Computed values

Crystal & Space group & Theory & Enthalpy of formation [eV atom⁻¹] \\
\hline
Cu3CaB & P-6m2, no. 187 & DFT (r2SCAN) & 0.16 \\